First-principles data

## trigonal Ta3VCr8 in #156
r²SCAN results
average volume per atom: 13.4 A^3/atom